First-principles data

At the PET-OMAD-S (machine-learned potential) level, LiCu2Si [Fm-3m] (at 5 GPa) shows a shear modulus (Hill average) of 57.52 GPa, a Young's modulus (Hill average) of 150.4 GPa, an elastic constant C11 of 158.4 GPa, an elastic constant C12 of 116.3 GPa, an elastic constant C44 of 109.6 GPa and a Poisson's ratio (Hill average) of 0.308. At the Stillinger-Weber (force field) level, CdSe [R3m] (under uniaxial strain of -3% in the [1-100] direction, other dimensions fixed) shows an energy relative to the unstrained cell of 7.849 meV/atom and a uniaxial stress, positive in tension of -3.070 GPa.